{"compound": "a-SiO2/largely crystalline HfO2 with a layer of (Ba,Ca)O_x, Ba:Ca = 50:50", "method": "r2SCAN with HSE06's opening", "remark": "a learned potential made the glass", "theoretical VBM-to-CBM gap of the slab [eV]": 4.837}
{"compound": "a-SiO2/largely crystalline HfO2 with a layer of (Rb,Ge)O_x, Rb:Ge = 75:25", "method": "r2SCAN with HSE06's opening", "remark": "a learned potential made the glass", "theoretical VBM-to-CBM gap of the slab [eV]": 4.323}
{"compound": "a-SiO2/largely crystalline HfO2 with a layer of (Ca,Y)O_x, Ca:Y = 50:50", "method": "r2SCAN with HSE06's opening", "remark": "a learned potential made the glass", "theoretical VBM-to-CBM gap of the slab [eV]": 4.910}
{"compound": "a-SiO2/largely crystalline HfO2 with a layer of (P,Po)O_x, P:Po = 75:25", "method": "r2SCAN with HSE06's opening", "remark": "a learned potential made the glass", "theoretical VBM-to-CBM gap of the slab [eV]": 3.538}
{"compound": "amorphous SiO2/largely crystalline HfO2 with an oxide layer of 75% Al and 25% Po", "method": "r2SCAN with HSE06's opening", "remark": "a learned potential made the glass", "theoretical VBM-to-CBM gap of the slab [eV]": 3.987}
{"compound": "a-SiO2/largely crystalline HfO2 with a layer of (Ge,Ta)O_x, Ge:Ta = 75:25", "method": "r2SCAN with HSE06's opening", "remark": "a learned potential made the glass", "theoretical VBM-to-CBM gap of the slab [eV]": 4.842}
{"compound": "amorphous SiO2/largely crystalline HfO2 with an oxide layer of 50% B and 50% Ba, at 10.9×10¹⁴ cations/cm²", "method": "r2SCAN with HSE06's opening", "remark": "a learned potential made the glass; this method failed its lab check", "theoretical VBM-to-CBM gap of the slab [eV]": 4.749}
{"compound": "amorphous SiO2/largely crystalline HfO2 with an oxide layer of 50% Ba and 50% Nb", "method": "r2SCAN with HSE06's opening", "remark": "a learned potential made the glass", "theoretical VBM-to-CBM gap of the slab [eV]": 4.287}
{"compound": "a-SiO2/largely crystalline HfO2 with an oxide layer holding 10.9×10¹⁴ Ag cations per cm²", "method": "r2SCAN with HSE06's opening", "remark": "a learned potential made the glass; this method failed its lab check", "theoretical VBM-to-CBM gap of the slab [eV]": 2.249}
{"compound": "a-SiO2/largely crystalline HfO2 with a layer of (La,Sc)O_x, La:Sc = 50:50", "method": "r2SCAN with HSE06's opening", "remark": "a learned potential made the glass", "theoretical VBM-to-CBM gap of the slab [eV]": 5.164}
{"compound": "amorphous SiO2/largely crystalline HfO2 with an oxide layer of 75% Pr and 25% Sr", "method": "r2SCAN with HSE06's opening", "remark": "a learned potential made the glass; 4f levels left out", "theoretical VBM-to-CBM gap of the slab [eV]": 4.838}
{"compound": "amorphous SiO2/largely crystalline HfO2 with a layer of Mg-W oxide containing 50% Mg and 50% W at a coverage of 3.6×10¹⁴ cations/cm²", "method": "r2SCAN with HSE06's opening", "remark": "a learned potential made the glass; this method failed its lab check", "theoretical VBM-to-CBM gap of the slab [eV]": 4.158}
{"compound": "a-SiO2/largely crystalline HfO2 with a layer of (La,Lu)O_x, La:Lu = 75:25", "method": "r2SCAN with HSE06's opening", "remark": "a learned potential made the glass", "theoretical VBM-to-CBM gap of the slab [eV]": 5.000}
{"compound": "amorphous SiO2/largely crystalline HfO2 with an oxide layer of 50% Eu and 50% Nb", "method": "r2SCAN with HSE06's opening", "remark": "a learned potential made the glass; 4f levels left out", "theoretical VBM-to-CBM gap of the slab [eV]": 4.090}
{"compound": "a-SiO2/largely crystalline HfO2 with a layer of (Cs,Gd)O_x, Cs:Gd = 50:50", "method": "r2SCAN with HSE06's opening", "remark": "a learned potential made the glass; 4f levels left out", "theoretical VBM-to-CBM gap of the slab [eV]": 4.469}
{"compound": "a-SiO2/largely crystalline HfO2 with a layer of (Mg,Rb)O_x, Mg:Rb = 50:50", "method": "r2SCAN with HSE06's opening", "remark": "a learned potential made the glass", "theoretical VBM-to-CBM gap of the slab [eV]": 4.480}
{"compound": "a-SiO2/largely crystalline HfO2 with a layer of (Pm,Mg)O_x, Pm:Mg = 75:25", "method": "r2SCAN with HSE06's opening", "remark": "a learned potential made the glass; 4f levels left out", "theoretical VBM-to-CBM gap of the slab [eV]": 4.930}
{"compound": "a-SiO2/predominantly crystalline HfO2 with an oxide dipole layer of Ga", "method": "r2SCAN with HSE06's opening", "remark": "a learned potential made the glass", "theoretical VBM-to-CBM gap of the slab [eV]": 4.835}
{"compound": "amorphous SiO2/largely crystalline HfO2 with an oxide layer of 75% Lu and 25% Sn", "method": "r2SCAN with HSE06's opening", "remark": "a learned potential made the glass", "theoretical VBM-to-CBM gap of the slab [eV]": 4.013}
{"compound": "a-SiO2/largely crystalline HfO2 with a layer of (La,Tc)O_x, La:Tc = 75:25", "method": "r2SCAN with HSE06's opening", "remark": "a learned potential made the glass", "theoretical VBM-to-CBM gap of the slab [eV]": 2.055}
{"compound": "a-SiO2/largely crystalline HfO2 with a layer of (Ac,Ga)O_x, Ac:Ga = 75:25", "method": "r2SCAN with HSE06's opening", "remark": "a learned potential made the glass", "theoretical VBM-to-CBM gap of the slab [eV]": 4.825}
{"compound": "a-SiO2/largely crystalline HfO2 with a layer of (Sc,Ba)O_x, Sc:Ba = 75:25", "method": "r2SCAN with HSE06's opening", "remark": "a learned potential made the glass", "theoretical VBM-to-CBM gap of the slab [eV]": 4.943}
{"compound": "amorphous SiO2/largely crystalline HfO2 with an oxide layer of 75% Po and 25% Dy", "method": "r2SCAN with HSE06's opening", "remark": "a learned potential made the glass; 4f levels left out", "theoretical VBM-to-CBM gap of the slab [eV]": 3.789}
{"compound": "a-SiO2/largely crystalline HfO2 with a layer of (Eu,U)O_x, Eu:U = 75:25", "method": "r2SCAN with HSE06's opening", "remark": "a learned potential made the glass; 4f levels left out", "theoretical VBM-to-CBM gap of the slab [eV]": 2.906}
{"compound": "amorphous SiO2/largely crystalline HfO2 with an oxide layer of 75% Ho and 25% U", "method": "r2SCAN with HSE06's opening", "remark": "a learned potential made the glass; 4f levels left out", "theoretical VBM-to-CBM gap of the slab [eV]": 2.969}
{"compound": "amorphous SiO2/largely crystalline HfO2 with an oxide layer of 50% Be and 50% La, at 3.6×10¹⁴ cations/cm²", "method": "r2SCAN with HSE06's opening", "remark": "a learned potential made the glass; this method failed its lab check", "theoretical VBM-to-CBM gap of the slab [eV]": 5.019}
{"compound": "a-SiO2/largely crystalline HfO2 with a layer of (B,La)O_x, B:La = 50:50", "method": "r2SCAN with HSE06's opening", "remark": "a learned potential made the glass", "theoretical VBM-to-CBM gap of the slab [eV]": 5.016}
{"compound": "a-SiO2/largely crystalline HfO2 with a layer of (Ba,In)O_x, Ba:In = 50:50", "method": "r2SCAN with HSE06's opening", "remark": "a learned potential made the glass", "theoretical VBM-to-CBM gap of the slab [eV]": 4.235}
{"compound": "a-SiO2/largely crystalline HfO2 with a layer of (Y,Gd)O_x, Y:Gd = 75:25", "method": "r2SCAN with HSE06's opening", "remark": "a learned potential made the glass; 4f levels left out", "theoretical VBM-to-CBM gap of the slab [eV]": 5.095}
{"compound": "a-SiO2/largely crystalline HfO2 with an oxide layer holding 10.9×10¹⁴ Bi cations per cm²", "method": "r2SCAN with HSE06's opening", "remark": "a learned potential made the glass; this method failed its lab check", "theoretical VBM-to-CBM gap of the slab [eV]": 3.928}
{"compound": "amorphous SiO2/largely crystalline HfO2 with an oxide layer of 75% Ca and 25% W", "method": "r2SCAN with HSE06's opening", "remark": "a learned potential made the glass", "theoretical VBM-to-CBM gap of the slab [eV]": 4.159}
{"compound": "a-SiO2/largely crystalline HfO2 with a layer of (Zr,Sc)O_x, Zr:Sc = 75:25", "method": "r2SCAN with HSE06's opening", "remark": "a learned potential made the glass", "theoretical VBM-to-CBM gap of the slab [eV]": 5.098}